Simulation summary

We ran B3LYP-D4/C-PCM with 12 explicit outer waters on aqueous [Ge(C2H4NO2)(OH)4]⁻ (octahedral, singlet, ligand bound by 1 amine N and 1 carboxyl O; ligand, in any protonation state: glycinate) and found that its d_av(Ge–O_carboxyl) is 1.989 Å, its mean coordination bond length ⟨Ge–N(amine)⟩ is 2.086 Å, its average Ge–OH bond length is 1.880 Å, its number of hydrogen bonds accepted from the solute by outer-shell water molecules is 4 and its no. of H-bonds accepted from outer H₂O is 9.

We ran B3LYP-D4/C-PCM with 12 explicit outer waters on aqueous [Ge(C2H4NO2)(OH)3(H2O)] (octahedral, singlet, ligand bound by 1 amine N and 1 carboxyl O; ligand, in any protonation state: glycinate) and found that its d_av(Ge–O_carboxyl) is 1.942 Å, its mean coordination bond length ⟨Ge–N(amine)⟩ is 2.051 Å, its average Ge–OH bond length is 1.859 Å, its mean Ge–O(H2O) bond length is 2.046 Å, its number of hydrogen bonds accepted from the solute by outer-shell water molecules is 5 and its no. of H-bonds accepted from outer H₂O is 7.